Computed values

| formula | space group | case | theory | remark | result |
|---|---|---|---|---|---|
| orthorhombic Bi₂Se₃ (001) | - | 5.7 Å slab | vdW-DF2 | - | E_vac − E_CBM 4.63 eV |
| Y₂ClF (11-20) | R3m | 7.4 Å slab | DFT (LDA) | doubtful: it includes the strain energy of another functional's geometry | surface energy 0.84 J/m2 |